Task: estimate the GFN1-xTB (tight binding) result for a sheet of NbS2.
Answer: lowest optical phonon at the zone centre (negative if imaginary) 187.5 cm⁻¹

Task: estimate the PET-OMat-S (machine-learned potential) result for the ruthenium palladium nickel silicide RuPdNiSi6 [Imm2, No. 44].
Answer: lowest optical phonon at the zone centre (negative if imaginary) 79.43 cm⁻¹

Q: What does PBE+D4+U give for Cd3S2Se [I-4m2, No. 119]?
A: The lowest optical phonon at the zone centre (negative if imaginary) is 38.39 cm⁻¹.

Task: estimate the PBEsol result for YGaAl2N4 [P-42m].
Answer: lowest optical phonon at the zone centre (negative if imaginary) 169.4 cm⁻¹ and mean electronic relative permittivity 6.043

Q: What does SevenNet-0 (machine-learned potential) give for zinc-blende InP [F-43m] (-4.5% biaxial strain in the (001) plane)?
A: The lowest optical phonon at the zone centre (negative if imaginary) is 274.2 cm⁻¹.

Q: What does PET-OMat-S (machine-learned potential) give for BGaP2 [P3m1, No. 156] (+1.6% biaxial strain in the (0001) plane, other dimensions held)?
A: The lowest optical phonon at the zone centre (negative if imaginary) is 120.9 cm⁻¹.

Task: estimate the PW91 result for the barium titanium tantalum oxide Ba2TiTaO6 [P4/mmm, No. 123].
Answer: lowest optical phonon at the zone centre (negative if imaginary) 100.2 cm⁻¹

Q: What does SevenNet-l3i5 (machine-learned potential) give for LuO7ScSi2 [C2, No. 5]?
A: The lowest optical phonon at the zone centre (negative if imaginary) is 117.5 cm⁻¹.

Q: What does PBE give for the calcium zirconium titanium oxide Ca2ZrTiO6 [Pmm2, No. 25]?
A: The lowest optical phonon at the zone centre (negative if imaginary) is 74.12 cm⁻¹.

Task: estimate the r²SCAN result for β-AuTi3 [Pm-3n, No. 223] (+1.6% biaxial strain in the (001) plane, other dimensions held).
Answer: lowest optical phonon at the zone centre (negative if imaginary) 99.76 cm⁻¹

Q: What does RPBE give for AlB2-type B2Sc?
A: The lowest optical phonon at the zone centre (negative if imaginary) is 395.9 cm⁻¹.

Task: estimate the PBEsol result for the aluminum gallium oxide AlGaO3 [R32, No. 155].
Answer: lowest optical phonon at the zone centre (negative if imaginary) 189.7 cm⁻¹, mean electronic relative permittivity 3.773, long-wavelength refractive index (mean over directions) 1.942 and birefringence (extraordinary less ordinary index) -0.026

Q: What does PET-OMat-S (machine-learned potential) give for GaAl3 [Cmmm]?
A: The lowest optical phonon at the zone centre (negative if imaginary) is 75.81 cm⁻¹.

Task: estimate the PBE+D3(BJ) result for BInNP [P-6m2, No. 187].
Answer: lowest optical phonon at the zone centre (negative if imaginary) -138.4 cm⁻¹

Task: estimate the PET-MAD-S 1.6 (machine-learned potential) result for the indium aluminum antimonide InAlSb2 [P-4m2, No. 115].
Answer: lowest optical phonon at the zone centre (negative if imaginary) 49.01 cm⁻¹

Q: What does r²SCAN give for a 2D sheet of H2MnO2 (+2% biaxial strain in its plane)?
A: The lowest optical phonon at the zone centre (negative if imaginary) is 209.1 cm⁻¹.